DFT results

Measurements on FeMoO4 (phase not stated) find a formation enthalpy of -1075 kJ/mol (298 K). Within r²SCAN+U, tetragonal FeMoO4 (I-4m2) is found to have a formation enthalpy of -1.77 eV per atom.
hexagonal Ra4Pa2O9 (P6_3/m) (NSP calculation) was studied in r2SCAN, where its formation enthalpy equals -3.31 eV per atom.